DFT results

| Formula | Symmetry | Functional | Remark | Magnetization M [μB/atom] |
|---|---|---|---|---|
| Pt4Ni3O8 | No. 2 | r2SCAN+U | the magnetic order is undecided | 0.27 |